DFT results

ωB97M-V//ωB97X-D3(BJ) run on gaseous NbCl5(thf), name: pentachloro(tetrahydrofuran)niobium finished: Nb 4d contribution to the orbital occupied by the extra electron at the optimized anion geometry = 68 %, Cl 3p contribution to the orbital occupied by the extra electron at the optimized anion geometry = 26 %, residual weight of the relaxed anion's extra-electron orbital after projecting out the occupied free-atom shells = 6 %, r_rms of the extra electron's orbital in the relaxed anion = 1.7 Å